According to ωB97X-D3(BJ), gaseous TeH(NiPr2)⁻ (doublet, in loosely held pieces, anion of: (diisopropylamido)hydridotellurium) has a shortest Te-H distance of 1.662 Å and a Te-N distance of 4.752 Å.